First-principles data

## H2* dissociation to 2 H* on Cp/Ir(211) at 2.2 Cp/nm², 1.82 nm² surface supercell
optB88-vdW//rev-vdW-DF2 results
remark: the same calculation in rev-vdW-DF2 missed its lab check on clean surfaces' barriers; it may split as it lands; the saddle is mainly another motion than the bond's breaking
Ea from the adsorbed reactant: 0.11 eV

## reaction AlH(EtCp)* → Al(EtCp)* + H* on Al-terminated NiAl(100)
optB88-vdW//rev-vdW-DF2 results
remark: the same calculation in rev-vdW-DF2 missed its lab check; an adsorbate's ring lies on the surface, and has nearly left its metal
Ea from the adsorbed reactant: 0.67 eV

## reaction AlH2(N(CH3)3)* → AlH(N(CH3)3)* + H* on Al-terminated D023-ZrAl3(110)
optB88-vdW//rev-vdW-DF2 results
remark: the same calculation in rev-vdW-DF2 missed its lab check
Ea from the adsorbed reactant: 0.37 eV

## reaction Ru(dmbd)(CO)3* → Ru(CH3C(CH)C(CH2)CH3)(CO)3* + H* on Al/Ru-terminated RuAl(110), dmbd: 2,3-dimethylbutadiene
rev-vdW-DF2 results
remark: this method missed its lab check
Ea from the adsorbed reactant: 0.25 eV
TS energy vs. gas-phase reactant: -2.79 eV

## reaction MoCp(CO)2(NO)* → MoCp(CO)(NO)* + CO* on Mo(321) precovered with 10.8 H per nm², 1.67 nm² surface supercell
rev-vdW-DF2 results
remark: this method missed its lab check on clean surfaces' barriers; an adsorbed state may be short-lived
Ea from the adsorbed reactant: 0.43 eV

## the reaction cod* → cyclo[CH2CH2CHCHCH2CHCHCH]* + H* on Rh(100), cod: 1,5-cyclooctadiene
rev-vdW-DF2 results
remark: this method missed its lab check
Ea from the adsorbed reactant: 0.13 eV
TS energy vs. gas-phase reactant: -2.23 eV

## the reaction Pt(CH3)2(CO)2* → Pt(CH2)(CH3)(CO)2* + H* on Si-terminated PtSi(011) (axes b < a < c) precovered with 15.8 Si per nm², 1.58 nm² cell
optB88-vdW//rev-vdW-DF2 results
remark: the same calculation in rev-vdW-DF2 missed its lab check on clean surfaces' barriers; the surface itself rearranges; the search may have missed a lower arrangement of the layer; a lower path, on which other bonds change too, may exist
Ea from the adsorbed reactant: 1.52 eV
TS energy vs. gas-phase reactant: 0.20 eV

## cleavage of CH3CHCHNCH3* into CH3CCHNCH3* and H* on the Al/Cu-terminated (101) surface of θ-phase CuAl2
rev-vdW-DF2 results
remark: this method missed its lab check
Ea from the adsorbed reactant: 0.95 eV

## reaction Ru(Me-amd)2(CO)2* → Ru(CH3NC(CH3)NCH2)(Me-amd)(CO)2* + H* on Ru(0001) precovered with 7.5 O per nm², 1.59 nm² cell, Me-amd: N,N'-dimethylacetamidinate
optB88-vdW//rev-vdW-DF2 results
remark: the same calculation in rev-vdW-DF2 missed its lab check on clean surfaces' barriers
Ea from the adsorbed reactant: 0.55 eV
TS energy vs. gas-phase reactant: -2.91 eV

## decomposition of WCl5* to WCl4* + Cl* over silicon-terminated tetragonal WSi2(112) with preadsorbed tungsten (18.5 atoms/nm²), 1.24 nm² surface supercell
r²SCAN+rVV10//rev-vdW-DF2 results
remark: the same calculation in rev-vdW-DF2 missed its lab check on clean surfaces' barriers; an adsorbed state may be short-lived; it may split as it lands; the layer is metastable; the saddle is mainly another motion than the bond's breaking; further bonds break past the saddle
Ea from the adsorbed reactant: 0.07 eV

## Cp ligand loss from Al(CH3CH(CH2)CH3)2(Cp)* to give Al(CH3CH(CH2)CH3)2* and adsorbed Cp on the Al/Co-terminated (110) surface of CoAl
r²SCAN+rVV10//rev-vdW-DF2 results
remark: the same calculation in rev-vdW-DF2 missed its lab check; an adsorbate's ring lies on the surface, and has nearly left its metal; the energy of spin polarization is rev-vdW-DF2's; the barrier may be too low, as DFT didn't follow the whole path; the slab's lower magnetic state isn't used
Ea from the adsorbed reactant: 0.76 eV

## elementary step CH3C(CH)O* + * → CH3C(C)O* + H* on Pt(111)
r²SCAN+rVV10//rev-vdW-DF2 results
remark: the same calculation in rev-vdW-DF2 missed its lab check
Ea from the adsorbed reactant: 0.76 eV

## surface reaction SiCl3I_ads → SiCl3_ads + I_ads on CoSi2(110), Co/Si termination
optB88-vdW//rev-vdW-DF2 results
remark: the same calculation in rev-vdW-DF2 missed its lab check
Ea from the adsorbed reactant: 0.33 eV
TS energy vs. gas-phase reactant: -0.46 eV

## the reaction Mo(CO)6* → Mo(CO)5* + CO* on Si-terminated tetragonal MoSi2(112) precovered with 3.6 N(CH3)2 per nm², 1.65 nm² cell
RPBE//rev-vdW-DF2 results
remark: the reactant is unbound in this method, so this means little
Ea from the adsorbed reactant: 4.33 eV

## dissociation of adsorbed Cp into adsorbed cyclo[CCHCHCHCH] and an adsorbed H atom on the Al-terminated Ni2Al3(10-11) surface
r²SCAN+rVV10//rev-vdW-DF2 results
remark: the same calculation in rev-vdW-DF2 missed its lab check; a much lower path may exist
Ea from the adsorbed reactant: 1.54 eV

## reaction NiCp(NO)* → Ni(cyclo[CCHCHCHCH])(NO)* + H* on Si-terminated NiSi2(111) precovered with 2.6 N(CH3)2 per nm², 1.15 nm² surface supercell
optB88-vdW//rev-vdW-DF2 results
remark: the same calculation in rev-vdW-DF2 missed its lab check on clean surfaces' barriers; the barrier may be too low, as DFT didn't follow the whole path
Ea from the adsorbed reactant: 1.47 eV
TS energy vs. gas-phase reactant: 0.00 eV